Computed values

Compound, Space group, Theory, Result
orthorhombic Hf2Ni2P, Cmcm, r²SCAN, formation enthalpy -0.80 eV atom⁻¹
Ba2LuO3F, P4/nmm, HSEsol, calculated smallest direct gap 4.74 eV; density 7.01 g/cc; energy above the convex hull of competing phases -11 meV/atom